compound, symmetry, theory, remark, ΔHf [eV per atom]
In₆Sr₄O₁₂S, I4̄3m, PBEsol, -, -1.88
W₃NbSSe₇, P3m1, HSE06+D3(BJ), doubtful: it includes the strain energy of another functional's geometry, -0.73
Ir₃P₂, P4̄m2, optB86b-vdW, doubtful: it includes the strain energy of another functional's geometry, -0.27
Sn₄Si₇C, P3m1, vdW-DF, doubtful: it includes the strain energy of another functional's geometry, 0.47